Simulation summary

Q: What does HSE06 give for the Si(111) surface with 2/3 ML of H and 1/3 ML of Br at a strain of −1%?
A: The ionization potential is 5.45 eV and the electron affinity (E_vac − EC) is 4.41 eV.